Computed values

La₂AsBr₂ (P3̄m1, no. 164) | r2SCAN+D3(BJ) | density of states within about 0.2 eV of the Fermi level: 0.351 states/eV per atom
IrPtNiSi₃ (Pmm2), fixed CoPtNiSi₃ cell | DFT (LDA) | density of states within about 0.2 eV of the Fermi level: 0.461 states/eV per atom
rhombohedral AgMg$_{2}$O$_{6}$Br (R3), constrained to the Mg$_{2}$AgO$_{6}$I lattice | SCAN | density of states within about 0.2 eV of the Fermi level: 0.885 states/eV per atom
tetragonal Cu$_{3}$Ti$_{2}$ (P4/nmm), biaxially strained by +3.6% in the (001) plane | DFT (PBEsol) | density of states within about 0.2 eV of the Fermi level: 0.511 states/eV per atom | spin polarisation near the Fermi level: 2.90 % | largest spin moment on one atom: 0.208 μB | energy relative to the unstrained cell: 24.55 meV/atom | mean in-plane stress, positive in tension: 7.924 GPa
hexagonal VSe (P6$_{3}$/mmc), +2.4% [1-100] uniaxial strain | DFT (r2SCAN) (remark: not the ground state) | density of states within about 0.2 eV of the Fermi level: 0.090 states/eV per atom | spin polarisation near the Fermi level: 32.78 % | largest spin moment on one atom: 2.718 μB | energy relative to the unstrained cell: 3.557 meV/atom | uniaxial stress, positive in tension: 2.476 GPa
tetragonal Ru$_{2}$IrSc (P4/mmm) | HSEsol | density of states within about 0.2 eV of the Fermi level: 0.747 states/eV per atom | mean Fermi velocity: 5.523 10⁵ m/s
3R-TaS2 (R3m), +1% biaxial strain in the (0001) plane | BEEF-vdW | density of states within about 0.2 eV of the Fermi level: 0.837 states/eV per atom | mean Fermi velocity: 2.373 10⁵ m/s | energy relative to the unstrained cell: 2.984 meV/atom | mean in-plane stress, positive in tension: 2.294 GPa
TiNb4 (Fmmm) | TM | density of states within about 0.2 eV of the Fermi level: 1.543 states/eV per atom
orthorhombic ZnAu$_{3}$ (Immm), constrained to the Au$_{3}$Al lattice | DFT (r2SCAN) | density of states within about 0.2 eV of the Fermi level: 0.243 states/eV per atom | mean Fermi velocity: 11.57 10⁵ m/s
rhombohedral Ni$_{2}$Ir$_{2}$Ru$_{3}$ (R-3m), biaxially strained by +2% in the (10-10) plane | r2SCAN+rVV10 | density of states within about 0.2 eV of the Fermi level: 1.270 states/eV per atom
tetragonal Ni$_{2}$PdSi$_{2}$ (I4/mmm) | DFT (LDA) | density of states within about 0.2 eV of the Fermi level: 0.603 states/eV per atom
monoclinic WTiSe$_{4}$ (P2/m), constrained to the HfWSe$_{4}$ lattice | vdW-DF-cx | density of states within about 0.2 eV of the Fermi level: 0.687 states/eV per atom